DFT results

MgTi2Cr (#123) by N12 → bulk elastic modulus 89 GPa
GaPSSe3 (#1) by AM05 → bulk elastic modulus 21 GPa